Q: What does r²SCAN give for ordered AlAs0.5Sb0.5 in Cm, No. 8?
A: The electronic density of states near the Fermi level (within about 0.4 eV) is 0.270 states/eV per atom.

Q: What does r²SCAN give for the (110) surface of ScAgZnAl intermetallic in F-43m, No. 216 (6.8 Å film)?
A: The specific surface energy is 1.26 J/m².

Q: What does HSEsol give for the (010) surface of MnFe3Co intermetallic in Imm2, No. 44 (5.2 Å film) (remark: doubtful: the result may owe much to the strain of another method's geometry)?
A: The largest local spin magnetic moment μ_spin is 3.966 μB.

Q: What does r2SCAN+SOC give for the neutral Xe interstitial in BaPbO3 (barium plumbate) in Imma, No. 74 (30-atom cell)?
A: The calculated largest gap near EF is 0.240 eV and the calculated energy of the lowest unoccupied state relative to the highest occupied state is 0.106 eV.

Q: What does GGA-PBEsol give for Hg replacing Zn in Mg3Sc2Au2Zn intermetallic in P-4m2, No. 115 (1 in 4)?
A: The substitutional energy is -0.26 eV.

Q: What does r2SCAN+SOC give for the (100) surface of PdAuAgIn intermetallic in I-4m2, No. 119 (4.2 Å film)?
A: The electronic density of states near the Fermi level (within about 0.2 eV) is 0.348 states/eV per atom.

Task: estimate the r2SCAN+rVV10 result for alpha-Sr2CrO4 (remark: doubtful: it includes the strain energy of another functional's geometry).
Answer: E_form -2.88 eV/atom

Task: estimate the GGA-PBEsol result for Ni2Cu7 in P-31m.
Answer: calculated E_gap 0.00 eV

Q: What does GGA-PBEsol give for Zr replacing Ag (site 1 of 2) in Ag3PS4 (silver tetrathiophosphate) in Pmn2_1, No. 31 (1 in 12)?
A: The substitutional energy is -0.99 eV.

Q: What does GGA-PBEsol give for TiMn2Sb (titanium manganese antimonide) in Fm-3m, No. 225?
A: The magnetization M is 0.23 μB per atom.

Task: estimate the TM result for YSc3Sb4 (yttrium scandium antimonide) in Cmmm, No. 65.
Answer: calculated E_gap 0.00 eV

Q: What does HSE give for Ag replacing W in WAlO4 (tungsten aluminum oxide) in C2/m, No. 12 (1 in 8)?
A: The calculated largest gap near EF is 1.664 eV, the calculated energy of the lowest unoccupied state relative to the highest occupied state is 1.664 eV, the net spin magnetization integrated over the cell is 1 μB and the largest local spin magnetic moment μ_spin is 0.523 μB.